Crystal & Case & Theory & Remark & Result \\
\hline
amorphous HfO$_2$ surface bearing 6.7 OH groups per nm² & reaction HfCl4 → HfCl3* + Cl* at a full inhibitor layer of 1,3-dimethylimidazol-2-ylidene (bound by IMe + H* → C5H9N2*; 0.8 per nm²), 10 Pa gas pressure, 1.19 nm² cell & transition-state theory on r2SCAN+rVV10 & not checked against measurements; from a constrained structure, not a true saddle; in the adsorbed product the ligand only bridges to the surface; no saddle was found; one patch of a glass that a learned potential made; the product can fall back, so it assumes a further step that takes 1 s; with estimated vibrations & log10 of the net turnover frequency in s⁻¹ at 150 °C, neglecting competing reactions -3.5; log10 of the net turnover frequency in s⁻¹ at 250 °C, neglecting competing reactions -2.7; log10 of the net turnover frequency in s⁻¹ at 350 °C, neglecting competing reactions -2.1 \\
amorphous SiO2 with 4.1 OH per nm² & reaction C6H15Si* + H2 → C6H16Si + H* at a full inhibitor layer of butyl(dimethylamino)dimethylsilane (bound by SiMe2(nBu)(NMe2) + H* → SiC6H15* + C2H7N; 2.1 per nm²), 1.45 nm² cell, gas at 10 Pa & transition-state theory on ωB97M-V//r2SCAN+rVV10 & r2SCAN+rVV10 missed its lab check on layers' densities and losses; one patch of a glass that a learned potential made; the slab has a lower form & log10 of the net turnover frequency in s⁻¹ at 150 °C, neglecting competing reactions -29.8; log10 of the net turnover frequency in s⁻¹ at 250 °C, neglecting competing reactions -23.7; log10 of the net turnover frequency in s⁻¹ at 350 °C, neglecting competing reactions -19.5; log10 of the net turnover frequency in s⁻¹ at 450 °C, neglecting competing reactions -16.5 \\
bare TiN(100) & reaction Ru(EtCp)2 → C14H17Ru* + H* (by C-H scission, on the surface's metal atoms; Ru(EtCp)2 = bis(ethylcyclopentadienyl)ruthenium) at a full inhibitor layer of 2,2,6,6-tetramethyl-3,5-heptanedione (enol) (bound by Hthd → C11H19O2* + ½ H2; 1.7 per nm²), less one molecule per cell,, 1.78 nm² cell, gas at 10 Pa & transition-state theory on rev-vdW-DF2//r2SCAN+rVV10 & not checked against measurements; a higher saddle may lie on the way; assumes that the H is carried off; no saddle was found; other bonds change too; the products lie above the transition state; with estimated vibrations & log10 of the net turnover frequency in s⁻¹ at 150 °C, neglecting competing reactions -0.5; log10 of the net turnover frequency in s⁻¹ at 250 °C, neglecting competing reactions -0.6; log10 of the net turnover frequency in s⁻¹ at 350 °C, neglecting competing reactions -0.6 \\